DFT results

| Crystal | System | Theory | Remark | Nuclear quadrupole coupling constant C_Q of ⁷¹Ga [MHz] |
|---|---|---|---|---|
| melt-quenched amorphous InGaZnO4 (quench rate 270 K/ps) | Ga atom (bonded to 4 O at 1.80 to 1.88 Å), pristine, quenched model 5 | LAK on r2SCAN geometries | such values missed their lab check; a learned potential made the glass | 13.9 |
| am-Ga2O3 | Ga atom (bonded to 4 O; to 5 O without the defect; 2.61 Å from the defect) at an O vacancy (charge +2; the missing O was bonded to 3 Ga; nearest metals Ga at 2.6 Å, Ga at 2.8 Å, Ga at 2.8 Å, Ga at 3.0 Å and Ga at 3.2 Å) | LAK on r2SCAN geometries | such values missed their lab check; a learned potential made the glass | 12.3 |